crystal, symmetry, functional, shortest bond length from Sb to its first coordination sphere [angstrom], longest Sb bond length in the first coordination shell [angstrom]
Sb2S3, P21/c, r²SCAN+D3(BJ), 2.435, 2.522
InAl3Sb2As2, Cm, r2SCAN, 2.600, 2.747
In3GaAs3Sb, Pm, r2SCAN, 2.641, 2.774
In5PAs2Sb2, "C2/m, No. 12", r2SCAN, 2.975, 3.113